Calculated properties

Sr2CaRu3O9 (space group P4/mmm); AM05; magnetic moment 0.3 μB per atom
RuCoAl2 (space group P4/mmm), on the lattice of RuRhAl2; r2SCAN+rVV10; magnetic moment 0.1 μB per atom
magnesium manganese oxide MgMn₄O₈ (space group R3̄m); DFT (LDA); magnetic moment 0.8 μB per atom
NiO (nickelous oxide) (space group R3̄m), -1.2% (112̄0) biaxial strain; DFT-PBEsol; magnetic moment 0.0 μB per atom
CoBi₂GeO₆ (space group R3), -2.25% (0001) biaxial strain; DFT-PBE; magnetic moment 0.3 μB per atom
scandium iron aluminum oxide Sc₂FeAlO₆ (space group C2/m); WC (remark: doubtful); magnetic moment 0.2 μB per atom
vanadium tantalum molybdenum sulfide V₂TaMoS₈ (space group P6̄m2), +0.75% (0001) biaxial strain; PBE+D3(BJ); magnetic moment 0.2 μB per atom
molybdenum chromium silicide MoCrSi₂ (space group P2₁), biaxially strained by -2.4% in the (001) plane, cell otherwise fixed; DFT-PBEsol (remark: doubtful); magnetic moment 0.0 μB per atom
Co₂PdNi₂ intermetallic (space group R3̄m), pressure: 20 GPa; DFT-PBE; magnetic moment 1.0 μB per atom
strontium titanium ruthenium oxide Sr₂TiRuO₆ (space group P4/mmm), in the Sr₂HfRuO₆ lattice; DFT (r2SCAN); magnetic moment 0.2 μB per atom
vanadium aluminum oxide VAlO₃ (space group R3̄), biaxially strained by -4.5% in the (0001) plane, cell otherwise fixed; LAK; magnetic moment 0.4 μB per atom
Fe₅Co₂Pd₂Ni intermetallic (space group Amm2), +2% [100] uniaxial strain; DFT-PBEsol; magnetic moment 1.9 μB per atom
Cu3Au-type MnPt₃; LDA (VWN); magnetic moment 1.0 μB per atom; vs expt.: saturation moment per atom 1.01 μB (Cu3Au type, 0 K, ordered state)
lithium copper iron oxide Li₄Cu₂Fe₂O₇ (space group C2/c); PBE+U; magnetic moment 0.0 μB per atom
Mo2V2S7Te (space group P3m1); r2SCAN+rVV10; magnetic moment 0.1 μB per atom
EuSiCO (space group P3m1); DFT (LDA); magnetic moment 1.5 μB per atom